Calculated properties

Compound, Space group, Method, Result
GeHf2N4, "P21/m, monoclinic", DFT-PBEsol, density 7.919 g/cc; mean nearest-neighbour distance 1.943 Å; lattice constant a 7.933 Å; b-axis lattice constant 3.351 Å; lattice parameter c 8.612 Å; angle between the a and c axes of the conventional cell 117.2 °
CdPbS2, "P-6m2, hexagonal", rVV10, "density 4.997 g/cc; mean nearest-neighbour distance 2.622 Å; lattice constant a 4.219 Å; lattice parameter c 16.55 Å; ⟨dNN⟩ (Cd site, 3-fold coordination) 2.479 Å"